First-principles data

Within HSE06, Cu2C5NH4SCl(0 1 0) [Pc, No. 7] (Cl-terminated, with Cu and Cu beneath, from the bulk band edges) is found to have an ionization energy of 5.96 eV.
Within HSE06, a vacancy of Si next to interstitial F in 4H-SiC [P63mc] (remark: v_Si–F_i(+1) can rearrange into a lower defect; v_Si–F_i can rearrange into a lower defect; shallow levels aren't counted) is found to have a highest stable charge state of 1 e.
Within r2SCAN, Si on Hf's site next to a vacancy of Hf in HfSiO4 [I41/amd] (remark: Si_Hf–v_Hf(-4) may not be converged; v_Hf(-4) may not be converged) is found to have a binding energy of the complex (energy cost of separating the pair) for Si_Hf^{0} + V_Hf^{4-} → (Si_Hf–V_Hf)^{4-} of 3.18 eV.
In2CrTiF8(0 1 0) [P-1, No. 2] (terminated by half a layer of In, with 2 F beneath, from the bulk band edges) was studied in HSE06, where its ionization energy equals 4.86 eV.
Sr2Pt3AuGa4(0 0 1) [P-4m2, No. 115] (Sr-terminated, with Pt beneath and, on the other side, Ga-terminated, with PtAu beneath) was studied in r2SCAN, where its mean E_surf equals 1.03 J m-2 and its azimuthally averaged mean surface stress (tensile > 0) equals 1.1 N/m.
Mg4Pt3Au(1 0 1) [P4/mmm, No. 123] (terminated by half a layer of Pt, with Mg and Au beneath) was studied in r2SCAN, where its workfunction equals 3.82 eV.
Within r2SCAN with HSE06 band edges, N on O's site in Zn2GaO2N [Cmc21] is found to have a ZPL energy for hole capture by the -1 charge state of 1.34 eV, a Franck-Condon shift d_FC for capture of a hole by a center of charge -1 of 0.33 eV, an average phonon energy ⟨ħω⟩ for hole trapping at a defect of charge -1 of 49 meV, a lower bound on the electron–phonon coupling strength (Huang–Rhys S) for hole capture at defect charge -1 of 6.8, a classical NMP hole-capture barrier (initial charge state -1) of 0.76 eV and a photoluminescence peak energy for radiative recombination of a valence-band hole with the defect in charge state -1 of 1.01 eV.
F_S in Cu2GaBS4 [I-4, No. 82] was studied in r2SCAN with HSE06 band edges (remark: further charges may be stable), where its emission bandwidth at 300 K for electron capture by a center of charge +1 equals 0.56 eV.